First-principles data

Rh(Me-amd)(CO)2 adsorbed on Rh(111) precovered with 23.5 B per nm², 1.57 nm² cell, Me-amd: N,N'-dimethylacetamidinate; rev-vdW-DF2 (remark: the surface itself rearranges; an adsorbed state may be short-lived; the layer has a lower arrangement that the search missed; the search may have missed a lower arrangement of the layer); shortest Rh–B bond length between adsorbate and surface 1.95 Å; shortest N–B bond length between adsorbate and surface 1.47 Å; shortest C–B bond length between adsorbate and surface 1.60 Å; shortest C–Rh bond length between adsorbate and surface 2.12 Å; shortest O–B bond length between adsorbate and surface 1.41 Å; intra-adsorbate Rh–N bond length 2.19 Å